Calculated properties

Calculations on MnIrIn2 (space group No. 225) (3 GPa) with DFT (LDA) yield a mean magnitude of the group velocity on the Fermi surface of 3.183 10⁵ m/s and a maximum atom-resolved spin moment of 3.390 μ_B.
With r2SCAN+D4, we obtain for copper(I) gallium oxide (space group No. 156) (2 GPa) a mean magnitude of the group velocity on the Fermi surface of 1.590 10⁵ m/s, a spin polarisation of the electronic states near the Fermi level of -57.46 % and a maximum atom-resolved spin moment of 0.166 μ_B.
Calculations on face-centered cubic elemental cadmium with DFT (r2SCAN) (remark: doubtful) yield a mean magnitude of the group velocity on the Fermi surface of 13.89 10⁵ m/s.
Calculations on L21 MnFe2Al with DFT-PBEsol (remark: not the ground state) yield a mean magnitude of the group velocity on the Fermi surface of 1.189 10⁵ m/s and a maximum atom-resolved spin moment of 2.191 μ_B.
Calculations on 4H-copper (space group No. 194) with SCAN yield a mean magnitude of the group velocity on the Fermi surface of 10.20 10⁵ m/s.
Calculations on CuPTe2 (space group No. 166) with DFT-PBEsol (remark: doubtful) yield a mean magnitude of the group velocity on the Fermi surface of 9.118 10⁵ m/s.
Calculations on TaTiRu2 (space group P4/mmm) (+4.5% shear strain between [110] and [001]) with DFT-PBEsol yield a mean magnitude of the group velocity on the Fermi surface of 3.391 10⁵ m/s, an elastic strain energy of 8.889 meV/atom and a shear stress σs of 4.345 GPa.
With DFT-PBE, we obtain for elemental silicon (space group No. 194) (remark: doubtful) a mean magnitude of the group velocity on the Fermi surface of 14.22 10⁵ m/s.
With DFT-PBEsol, we obtain for L12 PdCu3 (space group No. 221) (P4/mmm configuration 2 prior to optimization) (remark: doubtful) a mean magnitude of the group velocity on the Fermi surface of 6.145 10⁵ m/s.
Calculations on MnFeAuAl (space group F-43m) with RPBE yield a mean magnitude of the group velocity on the Fermi surface of 4.793 10⁵ m/s and a maximum atom-resolved spin moment of 3.276 μ_B.
With LDA (VWN), we obtain for ZnGeN2 (space group P-6m2) a mean magnitude of the group velocity on the Fermi surface of 3.406 10⁵ m/s.
Calculations on In3Ga (space group No. 65) (2 GPa) with DFT (LDA) (remark: doubtful) yield a mean magnitude of the group velocity on the Fermi surface of 11.24 10⁵ m/s.